First-principles data

Within r2SCAN+rVV10, wurtzite GaN with Ca on 4.17% of the cation sites and Zr on 4.17% of the cation sites (stress-free, one quasi-random Ga44Ca2Zr2N48 cell, lowest unconstrained path found for polarization reversal in 48 formula units) (remark: not checked against measurements) is found to have a transition-state energy for polarization switching, relative to the initial polar state of 107.2 meV per formula unit.